DFT results

At the DFT (r2SCAN) level, AgScTe2O8 (space group #65) shows a Vzz at the Te nucleus of -21.5 ×10²¹ V/m² and an asymmetry parameter of the electric field gradient at Te of 0.56.
According to DFT (r2SCAN), Ti4Pd3Au2 (space group #12) has a Ti 3d orbital occupancy per atom of 2.8, a centroid of the occupied Ti 3d PDOS (EF = 0) of -1.76 eV, a Pd 4d orbital occupancy per atom of 9.2, a centroid of the occupied Pd 4d PDOS (EF = 0) of -3.46 eV, an Au 5d orbital occupancy per atom of 9.5 and a centroid of the occupied Au 5d PDOS (EF = 0) of -5.42 eV.
According to r2SCAN+U, KTl2V3F12 (space group #166) has a Curie temperature of 4.7 K, a T_ord (mean field) of 11 K, a Weiss temperature of 11 K and a magnon energy bandwidth of 4.4 meV.
According to DFT (r2SCAN), Mn2CrSe4 (space group P-1) has a volume of 20.2 Å^3/atom.
At the DFT (r2SCAN) level, MgTaVO6 (space group #102) shows a ⟨V_Bader⟩(Mg) of 4.6 Å³, a ⟨V_Bader⟩(Ta) of 9.0 Å³, a ⟨V_Bader⟩(V) of 6.2 Å³ and a ⟨V_Bader⟩(O) of 12.7 Å³.
At the DFT (r2SCAN) level, Pt3Bi2Te2 (space group #12) shows a Te 5s orbital occupancy per atom of 1.9, a centroid of the occupied Te 5s PDOS (EF = 0) of -12.07 eV, a Te 5p orbital occupancy per atom of 4.1 and a centroid of the occupied Te 5p PDOS (EF = 0) of -4.05 eV.
According to DFT (r2SCAN), BaPt2Ga4 (space group #71) has an interband ε2 at 3 eV of 9.9 and an interband ε2 at 5 eV of 7.5.
At the r2SCAN+rVV10 level, LaGaBi2 (space group #191) shows an interband ε2 at 3 eV of 18 and an interband ε2 at 5 eV of 8.5.
According to DFT (r2SCAN), Sr3In9Ge2 (space group #71) has a reflectance trough wavelength of 610 nm and a dip reflectance of 62 %.
According to DFT (r2SCAN), Ba2Au6ZnAl (space group #166) has a free-carrier plasma energy without interband screening of 4.13 eV, a lowest unscreened intraband plasma energy over electric-field directions of 3.31 eV, a lowest plasmon energy of 9.10 eV, a plasmonic FOM (−Re ε/Im ε) at 633 nm of 0.40, a solar absorptance of an opaque sample of 39 % and a luminous transmittance of a 10 nm thick film of 29 %.
According to r2SCAN+rVV10, C8H6N2O3 (space group #14) has a C 2p orbital occupancy per atom of 2.5, a carbon 2p band centre (filled states only, valence band top at zero) of -5.43 eV, a H 1s orbital occupancy per atom of 0.5, a hydrogen 1s band centre (filled states only, valence band top at zero) of -7.01 eV, an O 2p orbital occupancy per atom of 4.6 and an oxygen 2p band centre (filled states only, valence band top at zero) of -5.04 eV.
At the hybrid DFT (HSE06) level, LiCoBO3 (space group #2) shows a calculated minimum vertical gap between the valence and conduction bands of 4.96 eV.
According to DFT (r2SCAN), MgNiAu2 (space group #123) has a real permittivity ε′ at 633 nm of -5.2 and an imaginary dielectric function ε2(633 nm) of 22.
At the DFT (r2SCAN) level, YPdZnSi2 (space group #119) shows an yttrium 4d density of states at the Fermi energy per eV per yttrium atom of 0.36, a palladium 4d density of states at the Fermi energy per eV per palladium atom of 0.12, a zinc 3d density of states at the Fermi energy per eV per zinc atom of 0.009 and a silicon 3p density of states at the Fermi energy per eV per silicon atom of 0.17.
According to r2SCAN+rVV10, Cs2Ce2CrSe6 (space group #12) has a modulus of the chromium nuclear quadrupole coupling e²Qq/h of 3.97 MHz and a maximum chromium nuclear quadrupole resonance (NQR) frequency of 2.03 MHz.
According to r2SCAN+rVV10, KTl2VSe4 (space group I-42m) has a vanadium 3d band centre (filled states only, valence band top at zero) of -1.70 eV, a Se 4p orbital occupancy per atom of 4.5 and a selenium 4p band centre (filled states only, valence band top at zero) of -1.65 eV.
According to DFT (r2SCAN), BaMg9Au3 (space group C2/m) has a volume-normalized absorption cross section of a small nanosphere in water (400–700 nm) of 17 μm²/μm³ and a volume-normalized absorption cross section of a small nanosphere in water (700–1350 nm) of 3.3 μm²/μm³.
According to DFT (r2SCAN), Sc2AlSi (space group #38) has a free-carrier plasma energy without interband screening of 3.37 eV, a lowest unscreened intraband plasma energy over electric-field directions of 1.90 eV, a lowest plasmon energy of 15.06 eV, a solar absorptance of an opaque sample of 50 %, a luminous transmittance of a 10 nm thick film of 30 % and a bandwidth of hyperbolic dispersion of 0.00 eV.
According to r2SCAN shifted to the HSE06 gap, Na2Ca3Al2F14 (space group #199) has a n(0) of 1.39, an ε∞ of 1.94, a RI at 589 nm of 1.40, an Abbe's number of 120, a photon energy at which the direct absorption coefficient reaches 1 μm⁻¹ of 9.68 eV and a calculated absorption onset relative to the band gap of 0.08 eV.
According to DFT (r2SCAN), VRuIr2 (space group #40) has a volume of 13.7 Å^3/atom.
At the DFT (r2SCAN) level, RbLiMg(BH4)4 (space group #41) shows a r2SCAN band gap without spin-orbit coupling of 6.96 eV.
According to r2SCAN+rVV10, C14H14O2 (space group P-1) has a density-of-states mass of conduction electrons of 3.7 m0, a NC (300 K) of 1.8e+20 cm^-3, an E_CB2 − E_CB1 of 0.14 eV, a hole effective mass of 5.8 m0, a hole density-of-states effective mass of 5.4 m0 and a NV (300 K) of 3.1e+20 cm^-3.
At the DFT (r2SCAN) level, K5CdF8 (space group #82) shows a cadmium 4d density of states at the Fermi energy per eV per cadmium atom of 0.10 and a fluorine 2p density of states at the Fermi energy per eV per fluorine atom of 1.31.
According to r2SCAN+rVV10 shifted to the HSE06 gap, TbDyI6 (space group #5) (remark: 4f levels left out) has a photon energy at which the direct absorption coefficient reaches 1 μm⁻¹ of 3.94 eV, a calculated absorption onset relative to the band gap of 0.43 eV, a photon energy at which the direct absorption coefficient reaches 10 μm⁻¹ of 4.12 eV, a direct absorption coefficient at 589 nm of 0.00 per μm and an ideal solar cell efficiency η (thickness L = 0.5 μm, direct absorption) of 0.1 %.
According to r2SCAN+U, Ti2NbO6 (space group #162) has a Vzz at the Ti nucleus of 2.37 ×10²¹ V/m², an asymmetry parameter of the electric field gradient at Ti of 0.63, a modulus of the titanium nuclear quadrupole coupling e²Qq/h of 14.2 MHz, a maximum titanium nuclear quadrupole resonance (NQR) frequency of 2.91 MHz, a Vzz at the Nb nucleus of -1.80 ×10²¹ V/m² and an asymmetry parameter of the electric field gradient at Nb of 0.07.
According to DFT (r2SCAN), La2Y3Ir2 (space group C2/m) has a density of states at the Fermi level of 0.97 per eV per atom.
According to r2SCAN+U, Rb3PuO4(OH)2·H2O (space group P21/c) has a net magnetic moment μ of 0.07 μ_B/atom.
At the DFT (r2SCAN) level, NiInTaSe3 (space group #11) shows a reflectance (λ = 450 nm) of 42 %, a reflectance (λ = 550 nm) of 42 %, a reflectance (λ = 633 nm) of 38 % and a reflectance (λ = 650 nm) of 38 %.
At the DFT (r2SCAN) level, LaCrFeC2 (space group #119) shows a free-carrier plasma energy without interband screening of 3.33 eV, a lowest unscreened intraband plasma energy over electric-field directions of 3.07 eV, a lowest plasmon energy of 11.91 eV, a plasmonic FOM (−Re ε/Im ε) at 633 nm of 0.02, a solar absorptance of an opaque sample of 48 % and a luminous transmittance of a 10 nm thick film of 31 %.
According to r2SCAN+rVV10, Li2YNpCl8 (space group #10) has a NV (300 K) of 4.3e+20 cm^-3, a valence-band separation Ev1 − Ev2 within the VBM spin channel of 0.15 eV and a separation of the valence-band edges of the two spin channels of 2.46 eV.
According to r2SCAN+rVV10, Y6RuTe2 (space group #189) has a ⟨V_Bader⟩(Y) of 20.1 Å³, a ⟨V_Bader⟩(Ru) of 40.3 Å³ and a ⟨V_Bader⟩(Te) of 39.6 Å³.
According to DFT (r2SCAN), Ba2MgGa3 (space group #8) has a reflectance (λ = 450 nm) of 59 %, a reflectance (λ = 550 nm) of 56 %, a reflectance (λ = 633 nm) of 53 % and a reflectance (λ = 650 nm) of 53 %.